| compound | space group | system | theory | remark | isotropic hyperfine parameter a for ²⁷Al [MHz] | b(²⁷Al) = (A∥ − A_iso)/2 [MHz] |
|---|---|---|---|---|---|---|
| α-aluminum(III) oxide | R3̄c | pair made of C replacing Al and La replacing Al, charge -2, spin 1/2, about C1 symmetry, nucleus: Al with 3 O at 1.80 to 1.88 Å and 1 C at 2.11 Å, 2.11 Å from the atom with the most spin | DD-PBE0 on HSE06 geometries | the isotropic part lacks core polarization | 25.4 | 3.84 |
| aluminium nitride | - | Mn replacing Al, charge +1, spin 3/2, about Cs symmetry, nucleus: Al with 4 N at 1.87 to 1.93 Å, 3.15 Å from the atom with the most spin, mean of 2 alike | HSE06 | the isotropic part lacks core polarization | 8.93 | 0.92 |